DFT results

| Formula | Method | C-H distance in the transition state (breaking bond) [Å] | Magnitude of the transition state's imaginary frequency (rigid slab) [cm-1] | Net Bader charge on the adsorbate in the transition state [e] | Zero-point correction to the forward barrier [eV] |
|---|---|---|---|---|---|
| decomposition CH3N(CH)CH2* → CH3N(C)CH2* + H* over Ni-terminated δ-Ni2Si(100), indexed with b < a < c | rev-vdW-DF2 | 1.67 | 620 | -0.43 | -0.17 |